Computed values

CuHf in P4/nmm; r2SCAN+D4; volume: 16.6 Å³/atom
Ba$_{3}$Nb$_{4}$O$_{12}$ in Im$\bar{3}$m; DFT (r2SCAN); bulk modulus: 192 GPa